First-principles data

formula & space group & functional & bulk elastic modulus [GPa] \\
\hline
Mo3In & P4/mmm & HSE12s & 176 \\
RhGa2 & I4/mcm & PET-OMAD-S (machine-learned potential) & 100 \\
IrScSn & F$\bar{4}$3m & DFT (PBEsol) & 128 \\
BiOS & I4/mmm & PET-OMAD-S (machine-learned potential) & 74 \\
Ta5Mo & P-3m1 & SevenNet-0 (machine-learned potential) & 204 \\
AgLa2Y & P4/mmm & hybrid DFT (HSE06) & 34 \\
ordered Hf$_{0.5}$Zr$_{1.5}$N$_{2}$Se & Cm & DFT (PBEsol) & 162 \\
ordered Mg$_{0.25}$Zn$_{0.75}$Te$_{0.25}$Se$_{0.75}$ & Pm & DFT (PBEsol) & 56 \\
GaMgPdZr & F$\bar{4}$3m & DFT (PBEsol) & 114 \\
ordered In$_{0.25}$Al$_{0.75}$As$_{0.25}$Sb$_{0.75}$ & Amm2 & PET-OMat-S (machine-learned potential) & 49 \\
AgInSnTa & Pmmm & PET-OMAD-S (machine-learned potential) & 113 \\
NbMo & Cmmm & DFT (PBEsol) & 233 \\